Simulation summary

| Compound | Space group | System | Theory | Remark | Result |
|---|---|---|---|---|---|
| rhombohedral NiBa$_2$P | R3m, No. 160 | La$_{\mathrm{Ba}}$ defect (site 2 of 2), 1 in 14 | hybrid DFT (HSE06) | - | density of states within about 0.4 eV of the Fermi energy 0.349 states/eV per atom |
| hexagonal Sn$_3$In$_7$ | P6$_3$mc, No. 186 | Cd$_{\mathrm{In}}$ defect (6-fold site), 1 in 28 | DFT (r2SCAN) | - | density of states within about 0.4 eV of the Fermi energy 0.495 states/eV per atom |
| tetragonal ZrScN$_2$ | P4/mmm, No. 123 | - | rev-vdW-DF2 | doubtful | density of states within about 0.4 eV of the Fermi energy 0.233 states/eV per atom |
| orthorhombic Si$_5$C | Cmc2$_1$, No. 36 | V$_{\mathrm{Si}}^{×}$ defect (site 5 of 5), 60-atom cell | HSE12s | doubtful: the average over energy may be far from the value at the Fermi level itself, and can even change the other way | density of states within about 0.4 eV of the Fermi energy 0.029 states/eV per atom |
| L21 Co$_2$MnGe | - | As$_{\mathrm{Mn}}$ defect, 12.5% As | AM05 | - | density of states within about 0.4 eV of the Fermi energy 0.481 states/eV per atom; near-E$_F$ spin polarization 29.07 %; net μ$_{spin}$ per cell 38.01 Bohr magnetons; maximum local spin moment 3.022 Bohr magnetons |
| tetragonal Ni$_4$TaP$_2$ | P4$_2$/mnm, No. 136 | - | hybrid DFT (HSE06) | - | density of states within about 0.4 eV of the Fermi energy 0.415 states/eV per atom |
| trigonal Au$_2$NiSb$_6$ | P$\bar{3}$1m, No. 162 | - | hybrid DFT (HSE06) | - | density of states within about 0.4 eV of the Fermi energy 0.359 states/eV per atom |
| monoclinic AlZr$_4$Ge$_7$ | C2, No. 5 | - | hybrid DFT (HSE06) | - | density of states within about 0.4 eV of the Fermi energy 0.185 states/eV per atom |